DFT results

orthorhombic V6O7F5 (Amm2, orthorhombic), Amm2 ordered phase, 60% dissimilar pairs
functional: DFT-r2SCAN
remark: doubtful: it includes the strain energy of another functional's geometry
relative energy taking the Amm2 atomic ordering with 62% unlike-species pairs as zero: -0.005 meV/atom